crystal & symmetry & system & method & remark & result \\
\hline
tetragonal Ca3Mn2O6(0 0 1) surface & #139 & terminated by O over Ca & r²SCAN+U & - & E − E_VBM of occupied surface states 0.36 eV; directionally averaged tensile surface stress 1.6 N/m \\
BaAu2P4 & Fddd & (012) surface, ending in Au over P & r2SCAN meta-GGA & - & directionally averaged tensile surface stress 0.6 N/m \\
orthorhombic Cs3HgCl5(0 1 1) surface & #62 & terminated by Cl over Cl and Cs & r²SCAN+rVV10 & - & calculated electronic band gap of the surface 2.86 eV \\
4H-SiC & - & Ta_Si defect, on the 2a site, fractional coordinates 0, 0, 0 & DD-RSH-CAM & further charges may be stable & ZPL for capture of a valence-band hole (initial charge state 0) 2.61 eV; structural relaxation energy after a defect of charge 0 captures a hole 0.36 eV; average phonon energy for hole capture in charge state 0 82 meV; Huang–Rhys factor S (lower bound, hole capture, q = 0) 4.4; classical activation barrier to radiationless hole capture at a centre of charge 0 3.57 eV; Eem (radiative h⁺ capture, initial charge 0) 2.26 eV \\
rhombohedral Bi3AsTe6 & #160 & v_Te defect, on the 3a site, fractional coordinates 0, 0, 0.7 & DD-RSH-CAM & further charges may be stable & ε(+2/0) − Ev 0.44 eV; Ec − ε(+2/0) 0.07 eV \\
trigonal Cs2HfF6 & #164 & Cl_F defect & r²SCAN with HSE06 band edges & further charges may be stable & ε(+2/+1) − Ev 1.72 eV; Ec − ε(+2/+1) 7.86 eV; ε(+1/0) − Ev 1.89 eV; Ec − ε(+1/0) 7.69 eV \\
La2Zn2O5 & Pnma & (100) surface, ending in 2 O over O & r2SCAN meta-GGA & - & γ_surf 0.9 J/m² \\
stannite Cu2CoSnS4(0 0 1) surface & - & terminated by half a layer of Cu over 2 S & r2SCAN meta-GGA & - & perpendicular relaxation of the outermost copper atoms away from the slab's central plane -1.06 Å \\
triclinic BaY2Si2O7F2 & #2 & v_F defect, 2i Wyckoff site with reduced coordinates (0.35, 0.48, 0.07) & DD-RSH-CAM & further charges may be stable & ε(+1/0) − Ev 7.08 eV; Ec − ε(+1/0) 1.96 eV; ε(0/-1) − Ev 7.64 eV; Ec − ε(0/-1) 1.40 eV \\
InNbO4 & P2/c & interstitial H & r²SCAN with HSE06 band edges & further charges may be stable & number of unpaired electrons per defect of charge +1 0.00; number of unpaired electrons per defect of charge 0 1 \\
Ba2Sn3O8 & C2/m & (31-1) surface, ending in O over O and Sn, from the bulk band edges & r2SCAN meta-GGA & - & EA 3.3 eV \\
tetragonal HoMgSn(0 0 1) surface & #139 & terminated by Ho over Sn & r2SCAN meta-GGA & - & γ_surf 0.8 J/m² \\
Ru0.5Ge0.5O2 & P42/mnm & random alloy & r2SCAN meta-GGA & - & mean nearest-neighbour Ru–O distance 1.97 Å; mean nearest-neighbour Ge–O distance 1.90 Å \\
Zr3Pd4Bi2Sb2 & I-42m & (101) surface, ending in half a plane of Bi over Pd & r2SCAN meta-GGA & - & calculated electronic band gap of the surface 0.00 eV \\
rutile HfO2 & - & H_i defect & r²SCAN with HSE06 band edges & - & ε(+1/-1) − Ev 4.02 eV; Ec − ε(+1/-1) 1.62 eV \\
orthorhombic Cu2ZnSiS4 & #31 & Cu_Zn defect, at the defect's most favorable μ limit & r²SCAN with HSE06 band edges & - & defect formation energy at mid-gap -0.45 eV \\
trigonal BaSr2MgSi2O8 & #164 & F_O defect, 2d position, fractional coordinates 1/3, 2/3, 1.0, growth conditions that best promote this defect & r²SCAN with HSE06 band edges & - & energy of formation for net charge +1 with the electron chemical potential at the VBM -3.06 eV; energy of formation for net charge 0 with the electron chemical potential at the VBM 2.69 eV; energy of formation for net charge -1 with the electron chemical potential at the VBM 7.35 eV \\
cubic Gd3ScO(1 1 0) surface & #221 & terminated by half a layer of Gd over GdScO & r2SCAN meta-GGA & - & directionally averaged tensile surface stress 0.4 N/m \\
orthorhombic Si2ON2 & #36 & Ta_Si defect & r²SCAN with HSE06 band edges & - & PL FWHM (300 K, hole capture, initial charge 0) 0.76 eV \\
tetragonal SrFe2As2(1 0 1) surface & #139 & terminated by half a layer of Sr over Fe & r2SCAN meta-GGA & - & atom-projected moment m of the Fe atoms closest to the surface 2.78 μ_B \\
CdPb2O2At2 & C2/m & - & r²SCAN+rVV10 & - & depth of the monolayer conduction band minimum below the vacuum level 2.96 eV; monolayer thickness excluding van der Waals radii 4.69 Å; single-layer strain on separation from the parent crystal -0.3 %; centre-to-centre layer separation in the crystal 7.23 Å; min. interlayer contact length 4.01 Å \\
tetragonal Ta9VO25(1 0 0) surface & #82 & terminated by O over Ta (out of TaO), O (out of TaO2), half a layer of O, TaO (out of TaO2), O (out of TaO) and O, from the bulk band edges & HSE06 hybrid DFT & - & EA 2.6 eV \\
monoclinic K3BS3 & #14 & neutral v_B defect, B-rich chemical potentials & r²SCAN+rVV10 & - & defect formation energy 3.1 eV \\
PdCrO2 & R-3m & - & r²SCAN+U & - & average volume per atom 11 Å3/atom \\